Calculated properties

AuCuAl4 [I422, No. 97], (100) surface plane, 6.2-Å-thick slab
functional: GGA-PBEsol
work function φ: 4.48 eV

ordered Si1.5Ge0.5C [Imm2, No. 44], N_C, doped with 10% nitrogen
functional: GGA-PBE
electronic DOS in a window of about ±0.4 eV centered on the Fermi energy: 0.100 states/eV per atom

PbSn4Se5 [I4/mmm, No. 139], (110) surface plane, 9.0-Å-thick slab
functional: GGA-PBEsol
electron affinity: 3.90 eV

Hf2N2O [I4/mmm, No. 139], (101) surface plane, 11.2-Å-thick slab
functional: HSE06@PBE
electron affinity: 2.19 eV

Li2ZnCdP2 [P-4m2]
functional: PET-OMat-S (machine-learned potential)
ΔHf: -0.51 eV atom⁻¹

InAlPAs [R3m, No. 160]
functional: GGA-PBEsol
volume per atom: 24.0 Å3/atom

Ta3AlC2 [P63/mmc, No. 194]
functional: rev-vdW-DF2
electronic DOS in a window of about ±0.4 eV centered on the Fermi energy: 0.195 states/eV per atom

GaAl2Sb3 [Cm, No. 8]
functional: GGA-PBEsol
volume per atom: 29.1 Å3/atom